{"compound": "LiNiO2 (lithium nickel oxide)", "space_group": "C2/m", "method": "r²SCAN+U", "degree of spin polarisation of a current flowing in the best direction [%]": 0.0, "maximum altermagnetic spin splitting [eV]": 0.00, "average altermagnetic spin splitting [eV]": 0.000}
{"compound": "Mn2NaHO2", "space_group": "Imm2", "method": "r2SCAN", "degree of spin polarisation of a current flowing in the best direction [%]": 0.0, "maximum altermagnetic spin splitting [eV]": 0.00, "average altermagnetic spin splitting [eV]": 0.000, "stabilization energy of the best altermagnetic state over the best non-altermagnetic state [meV per magnetic atom]": -53.2}
{"compound": "TiF2 (titanium difluoride)", "space_group": "Fm-3m", "method": "r²SCAN+U", "degree of spin polarisation of a current flowing in the best direction [%]": 0.0, "maximum altermagnetic spin splitting [eV]": 0.00, "average altermagnetic spin splitting [eV]": 0.000}
{"compound": "FeCu3K2S4", "space_group": "P42/nnm", "method": "r2SCAN", "degree of spin polarisation of a current flowing in the best direction [%]": 0.0, "maximum altermagnetic spin splitting [eV]": 0.00, "average altermagnetic spin splitting [eV]": 0.000}
{"compound": "Mo3O5", "space_group": "C2/c", "method": "r²SCAN+U", "degree of spin polarisation of a current flowing in the best direction [%]": 0.0, "maximum altermagnetic spin splitting [eV]": 0.00, "average altermagnetic spin splitting [eV]": 0.000, "stabilization energy of the best altermagnetic state over the best non-altermagnetic state [meV per magnetic atom]": -42.6}
{"compound": "CrTlCl3", "space_group": "C2/c", "method": "r²SCAN+U+rVV10", "degree of spin polarisation of a current flowing in the best direction [%]": 0.0, "maximum altermagnetic spin splitting [eV]": 0.00, "average altermagnetic spin splitting [eV]": 0.000, "stabilization energy of the best altermagnetic state over the best non-altermagnetic state [meV per magnetic atom]": -0.2}
{"compound": "VClF", "space_group": "I41md", "method": "r²SCAN+U", "degree of spin polarisation of a current flowing in the best direction [%]": 0.0, "maximum altermagnetic spin splitting [eV]": 0.00, "average altermagnetic spin splitting [eV]": 0.000, "stabilization energy of the best altermagnetic state over the best non-altermagnetic state [meV per magnetic atom]": -0.2}
{"compound": "CrLaSe3", "space_group": "Pnma", "method": "r2SCAN", "degree of spin polarisation of a current flowing in the best direction [%]": 0.0, "maximum altermagnetic spin splitting [eV]": 0.00, "average altermagnetic spin splitting [eV]": 0.000, "stabilization energy of the best altermagnetic state over the best non-altermagnetic state [meV per magnetic atom]": -1.5}
{"compound": "CoNaF3", "space_group": "P21/c", "method": "r²SCAN+U", "degree of spin polarisation of a current flowing in the best direction [%]": 0.0, "maximum altermagnetic spin splitting [eV]": 0.00, "average altermagnetic spin splitting [eV]": 0.000, "stabilization energy of the best altermagnetic state over the best non-altermagnetic state [meV per magnetic atom]": -10.1}